Computed values

- Nb(110) with its terrace covered by 4.9 Cl per nm², etch step *NbCl2 + *Cl → NbCl3(g) (the Nb is an adatom, and takes Cl from the terrace), surface unit cell of 1.23 nm²: rev-vdW-DF2//r2SCAN+rVV10 (remark: not checked against measurements) energy of reaction to the adsorbed products, desorption energy not included 0.13 eV
- gallium zinc oxide (amorphous, 1 Ga per 5 Zn), Zn atom (bonded to 3 O and 1 H; to 4 O without the defect; 1.84 Å from the defect) at an O vacancy holding one H (charge -1; as H on metal; the missing O was bonded to 4 Zn; nearest metals Zn at 1.8 Å, Zn at 1.8 Å, Zn at 2.2 Å, Zn at 2.7 Å and Zn at 3.3 Å): LAK on r2SCAN geometries (remark: such values missed their lab check; a learned potential made the glass; metals trap two of the electrons, and in HSE06 such forms are almost never as stable as charge +1) ⁶⁷Zn quadrupolar coupling constant C_Q 16.6 MHz
- bare Ru(0001) surface, F atom (bonded to C; F-C 1.35 Å; one of 3 alike) of intact adsorbed hexafluoroacetylacetone (enol), coverage 0.99 × 10¹⁴ cm⁻²: PBEsol ΔSCF on r2SCAN+rVV10 geometries (remark: not checked against measurements) core-level F 1s binding-energy shift (relative to F bonded to C in gaseous Hhfac, 1.35 Å from its heavy neighbour, after adding the adsorbate-free surface's work function) -2.13 eV
- cobalt disilicide in Fm-3m, Cl incorporated on the Si sublattice: DFT-PBEsol (remark: not checked against measurements) ΔE_f relative to the most stable Cl site (Co-rich limit set by E_f = 0 for a native defect) 0.00 eV, ΔE_f relative to the most stable Cl site (Si-rich limit set by E_f = 0 for a native defect) 1.15 eV, relative formation energy of Cl (most stable site = 0) at chemical potentials midway between the two limits 0.51 eV
- amorphous phase of In-Ga-Zn-O with 1:1:4 cation stoichiometry, Zn atom (bonded to 4 O at 1.91 to 2.00 Å), pristine, quenched model 1: LAK on r2SCAN geometries (remark: such values missed their lab check; a learned potential made the glass) ⁶⁷Zn quadrupolar coupling constant C_Q -14.1 MHz
- dissociation of adsorbed CH3NC into adsorbed CH2NC and adsorbed H on the Ru/Si-terminated (110) surface of CsCl-type RuSi: optB88-vdW//rev-vdW-DF2 (remark: not checked against measurements) reaction energy at infinite separation of the adsorbed species 0.86 eV
- third transition state in the aqueous cleavage of the Si-Si bond of SiH(NH2)2-SiH3 (a cluster model of silicon-rich nitride) by OH⁻, 3 further explicit waters, etchant at 1 mol/L, associative path; at this point: H transfer: B3LYP-D4/C-PCM interatomic distance r(Si-Si) for the bond to the departing group 4.123 Å, magnitude of the imaginary frequency ν‡ 1146 cm⁻¹
- a-Si3N4 slab terminated by NH2 (4.3 nm⁻²) and NH (4.3 nm⁻²), reaction N-H* + MoCl5 → N-MoCl4* + HCl, supercell area 1.16 nm², p_gas = 10 Pa: transition-state theory on HSE06-D3(BJ)//r2SCAN+rVV10 (remark: not checked against measurements; its edge-sharing tetrahedra may be unusually reactive; one patch of a glass that a learned potential made; the adsorbed by-product has given its proton to another atom; the slab has a lower form) log10 of the desorption rate constant of the gaseous product in s⁻¹ at 250 °C 12.6